Calculated properties

Q: What does r2SCAN+rVV10 give for Gd on Ga's site in GaAlSb2 in P-4m2 (an ordered alloy)?
A: The Bader charge of the Gd atom (defect charge 0) is 1.56 e.

Q: What does PBEsol give for Hf0.75Zr0.25O2:Sc (Pca2₁, 6.25% cation-site substitution, 1.56% of O sites vacant for charge balance) (zero stress, single Hf23Zr7Sc2O63 SQS cell, homogeneous polarization switching with polar and spacer layers interchanged) (remark: not checked against measurements; another path to the same state is lower)?
A: The switching barrier is 100.3 meV per formula unit.

Q: What does rev-vdW-DF2//r2SCAN+rVV10 give for the etch step CF4(g) → CF3 (on 1 Al and 1 O) + F (on 1 Al) (CF4 breaking its C-F bond) on unpassivated surface of amorphous Al2O3 (1.11 nm² slab model) (remark: not checked against measurements; one patch of a glass that a learned potential made)?
A: The activation barrier (from the adsorbed state) is 1.31 eV, the transition-state energy (relative to the separated reactants) is 1.09 eV, the reverse barrier is 3.37 eV and the overall barrier (largest rise from any state to a later one) is 1.31 eV.

Task: estimate the RPBE on r2SCAN geometries result for Bi on Mo's site in MoP in P-6m2 (rich limits set by the pure elements or spontaneous vacancies, ignoring other compounds) (remark: not checked against measurements).
Answer: solution energy (Mo-rich, Bi from bulk Bi) 5.76 eV and solution energy (P-rich, Bi from bulk Bi) 4.50 eV